According to r2SCAN, NiB3 in P-1, No. 2 has a formation energy of -0.03 eV per atom.
According to r2SCAN, ScTi4Al15 in I4/m, No. 87 has a formation energy of -0.41 eV per atom.